formula  space group  case  functional  remark  result  lab value
In7PAsSb5  P1, no. 1  neutral Va_In center (site 2 of 7), 28 atoms per supercell, pure elements as reference  HSE06  doubtful: it includes the strain energy of another functional's geometry  defect formation enthalpy ΔHf 3.25 eV  -
Ti3LiO6  R3, no. 146  neutral Li_Ti center (site 3 of 3), 40-atom simulation cell  r²SCAN  -  average outward breathing displacement of the defect's nearest neighbours 0.110 angstrom; displacement d_max of the most displaced host atom 0.214 angstrom  -
Ti5O2  -  (001)-oriented film, thickness ~8 Å, Zr replacing the outermost Ti atoms  r²SCAN  -  DOS near EF (about ±0.2 eV) 0.762 states/eV per atom  -
ErAuSn  P63mc  -  PBEsol  -  DOS near EF (about ±0.2 eV) 2.708 states/eV per atom; spin polarization around the Fermi energy -89.44 %; largest local magnetic moment (spin contribution) 2.537 μ_B  -
Zn3PtSr2Ge4  P-4m2, no. 115  -  LDA  -  DOS near EF (about ±0.4 eV) 0.349 states/eV per atom  -
In2Rb2As2O  C2/m, no. 12  -  MACE-MPA-0 (machine-learned potential)  without LO-TO splitting  top zone-centre optical mode 519 cm^-1  -
HfGa2Cd3O8  P1, no. 1  Al_Cd center (site 3 of 3), 1 out of 6  r²SCAN  -  lattice parameter a 3.416 angstrom; lattice parameter b 5.911 angstrom; c-axis lattice parameter 9.047 angstrom; average bond length at the dopant site (4 nearest neighbors) 1.776 angstrom; ΔV/V (per-atom volumes) -1.666 %  -
Ti3Nb13  Amm2  -  PET-MAD-S 1.6 (machine-learned potential)  -  Hill shear modulus 14.58 GPa; E_VRH 42.00 GPa; polycrystalline Poisson's ratio ν (Hill average) 0.440  -
NaLi2MoO3F3  R3  -  HSE06  -  theoretical electronic band gap 5.79 eV  -
Pd6MnMg  I4mm, no. 107  -  PET-OMat-S (machine-learned potential)  without LO-TO splitting  top zone-centre optical mode 247 cm^-1  -
(11-20) LaSrTeSe surface  R3m, no. 160  6.6 Å thick film  PBEsol  -  DOS near EF (about ±0.2 eV) 0.574 states/eV per atom  -
hP12-tungsten diboride  P6_3/mmc, no. 194  Ta_W center, 1 out of 16  vdW-DF-cx  doubtful: it includes the strain energy of another functional's geometry  energy of substitution -1.16 eV  -
Fe5Ge3  P63/mcm  Co substituting for Fe (8-fold site), 1 in 20  HSE06  doubtful: the cells may differ in a second way, such as a distortion that only some of them made, so their differences needn't come from the stated change  cell spin magnetic moment 54.29 μ_B  -
ZrSnS3Se  Imm2  Nb substituting for Sn, 1 in 4  r²SCAN  -  lattice parameter a 7.441 angstrom; lattice parameter b 7.510 angstrom; c-axis lattice parameter 10.53 angstrom; average bond length at the dopant site (6 nearest neighbors) 2.497 angstrom; ΔV/V (per-atom volumes) -0.901 %  -
GaMg2  P31c, no. 159  In_Ga center (site 1 of 2), 1 out of 18  OFR2  -  DOS near EF (about ±0.4 eV) 0.329 states/eV per atom  -
TaSr2RbO5  Immm, no. 71  -  HSE03+SOC  -  theoretical minimum direct band gap 4.713 eV  -
PdVNb6  I4/mmm, no. 139  -  MACE-MPA-0 (machine-learned potential)  -  E_f -0.05 eV atom⁻¹  -
CaBaN4  C2, no. 5  neutral Va_Ca center, 24-atom simulation cell  LDA  -  DOS near EF (about ±0.4 eV) 0.463 states/eV per atom  -
SrRu2O6  P-31m  (11-20) surface, 5.2 Å film  r²SCAN  -  IP 5.31 eV  -
Ge5S2Se2Te  Cm, no. 8  neutral Te_Se center (site 2 of 2), 30 atoms per supercell, pure elements as reference  rev-vdW-DF2  doubtful: it includes the strain energy of another functional's geometry  defect formation enthalpy ΔHf 0.70 eV  -
(110) Cu4Au surface  I4/mmm, no. 139  3.8 Å thick film  r²SCAN  -  γ_surf 1.45 J m⁻²  Cu0.8Au0.2 (alloy): mean surface energy = 1.16 J/m² (1123 K)
(110) ZnPt4Co surface  P4/mmm, no. 123  3.9 Å thick film  r²SCAN  doubtful: it includes the strain energy of another functional's geometry  γ_surf 2.05 J m⁻²  -
Co3Ir3Ru  P6_3/m, no. 176  neutral Va_Ru center, 28-atom simulation cell  HISS  -  DOS near EF (about ±0.4 eV) 0.315 states/eV per atom; spin polarization around the Fermi energy 29.90 %; largest local magnetic moment (spin contribution) 2.362 μ_B  -
RbNaS  P4/nmm  Cd substituting for Na, 1 in 8  r²SCAN  -  theoretical widest DOS gap near the Fermi level EF 2.264 eV; theoretical energy separation between the highest filled and lowest empty states 0.000 eV  -